| crystal | symmetry | case | method | remark | surface energy per unit area [J/m2] |
|---|---|---|---|---|---|
| TaBeGa(101) slab | Imma, #74 | - | DFT (r2SCAN) | - | 2.4 |
| NbSn(101̄2) slab | P6₃/mmc, #194 | - | DFT (r2SCAN) | perhaps lowered by a distortion | 0.1 |
| Mo₂MnB₂(310) slab | P4/mbm, #127 | - | DFT (r2SCAN) | - | 3.2 |
| CsKSnS3 | C2/m | (11-1) surface | DFT (r2SCAN) | - | 0.1 |
| rock-salt MnO | Fm-3m | (100) surface | r2SCAN+U | - | 0.8 |
| YPdAg(112) slab | Pmma, #51 | - | DFT (r2SCAN) | - | 1.0 |
| Zr₂AlSi₂(211) slab | P4/mbm, #127 | - | DFT (r2SCAN) | - | 1.4 |
| ordered MgSn₀.₅Si₀.₅As₂(102) slab | I4̄, #82 | - | r2SCAN+rVV10 | - | 0.8 |
| AlHf₄N₃(101̄0) slab | P6₃/mmc, #194 | - | DFT (r2SCAN) | - | 1.9 |
| BaGe(AsO₄)₂(112̄) slab | C2/m, #12 | - | DFT (r2SCAN) | - | 0.6 |
| Gd₃ScTa₁₂O₃₆(100) slab | Cm, #8 | - | DFT (r2SCAN) | - | 1.2 |
| ZrMoN2 | P63/mmc | (10-12) surface | DFT (r2SCAN) | - | 1.5 |
| Ba₂Nb₂O₇(111) slab | C2/m, #12 | - | DFT (r2SCAN) | - | 0.6 |
| Tl₂HgSiTe₄(310) slab | I4̄2m, #121 | - | r2SCAN+rVV10 | - | 0.4 |
| TiNi6Zn5 | P2/m | (001) surface, no spin | DFT (r2SCAN) | - | 1.6 |
| Hf2NbC2 | C2/c | (10-1) surface | DFT (r2SCAN) | - | 2.0 |
| Mg₂VRh₅B₂(310) slab | P4/mbm, #127 | - | r2SCAN+rVV10 | - | 2.5 |
| Ba7ZrTa8O16N8 | Pm | (010) surface | DFT (r2SCAN) | - | 1.2 |
| Cr₂Rh₃(510) slab | Cmcm, #63 | - | r2SCAN+rVV10 | - | 2.6 |
| TiNbRu2 | Fm-3m | (331) surface | r2SCAN+rVV10 | - | 2.7 |
| ordered W₀.₅Mo₀.₅C(103) slab | Pmm2, #25 | - | DFT (r2SCAN) | - | 3.7 |
| Ni₇B₃(112̄0) slab | P6₃mc, #186 | ISPIN = 1 | DFT (r2SCAN) | - | 2.5 |
| ordered Hf₁.₅Zr₀.₅N(111) slab | Pm, #6 | - | DFT (r2SCAN) | - | 2.1 |
| NaCuIn₂Te₄(110) slab | I4̄, #82 | - | r2SCAN+rVV10 | - | 0.4 |
| Bi₂CuO₄(102) slab | P4/ncc, #130 | - | r2SCAN+U | - | 0.6 |
| Zr₆RuO(102) slab | P1̄, #2 | - | DFT (r2SCAN) | - | 1.8 |
| GdFe₂GeC(010) slab | Cmcm, #63 | - | DFT (r2SCAN) | - | 1.9 |
| Ga3V(NO2)4(NO3)16 | C2 | (001) surface | r2SCAN+rVV10 | perhaps lowered by a distortion | 0.2 |
| Sc3PdAl3Ge2 | P-62m | (20-21) surface | r2SCAN+rVV10 | - | 1.6 |
| NiGaSn(110) slab | F4̄3m, #216 | ISPIN = 1 | DFT (r2SCAN) | - | 1.1 |
| Ta₆NbW₃(001) slab | P2₁/m, #11 | - | DFT (r2SCAN) | - | 2.9 |
| Pd₄PbAs₃(101) slab | Imm2, #44 | - | DFT (r2SCAN) | - | 0.6 |